First-principles data

We ran PBE on K2TiTeO6 [Fm-3m] and found that its mass per unit volume is 4.70 g/cm^3, its signed distance to the hull of all other phases (positive above) is 66 meV atom⁻¹ and its cohesive energy is 4.66 eV per atom.

When the titanium oxide Ti3O4 [I41/a] is calculated with r²SCAN+U, the V/N is 11.8 Å³ per atom.

We ran r2SCAN on the niobium platinum germanide NbPtGe [Pnma] and found that its net magnetic moment μ is 0.00 Bohr magnetons per atom.

We ran HSE06+D3 on MoKrI3 [P63/mmc] and found that its site magnetic moment (max.) is 2.18 Bohr magnetons and its magnetization is 0.00 T.

We ran r²SCAN+rVV10 on Co2IBr5 [P41212] and found that its mass per unit volume is 4.20 g/cm^3, its signed distance to the hull of all other phases (positive above) is 96 meV atom⁻¹ and its cohesive energy is 2.73 eV per atom.

When the calcium tin chloride CaSn2Cl6 [P3] is calculated with optB86b-vdW, the E_form is -1.67 eV per atom.

When AlCrO2(OH)2 [Pc] is calculated with PBE, the site magnetic moment (max.) is 2.33 Bohr magnetons, the magnetization is 0.00 T and the energy of the lowest non-ferromagnetic order relative to the ferromagnetic state is -40 meV per magnetic atom.

We ran PBE on KCaGeSe3 [Cm] and found that its E_form is -1.16 eV per atom.

When Cu3BrCl2 [P42/mmc] is calculated with HSE06, the computed band gap is 2.54 eV.

We ran r2SCAN on the potassium iridium antimonide KIr2Sb2 [I4/mmm] and found that its V/N is 25.4 Å³ per atom.

When the manganese tungsten bromide MnWBr5 [C2221] is calculated with r²SCAN+U+rVV10, the net magnetic moment μ is 0.00 Bohr magnetons per atom.

When CaO [I4/mcm] is calculated with r2SCAN, the mass per unit volume is 2.53 g/cm^3 and the signed distance to the hull of all other phases (positive above) is 165 meV atom⁻¹. In the lab, CaO (halite, Fm-3m) shows a density of 3.35 g/cm³ (calculated from molar volume).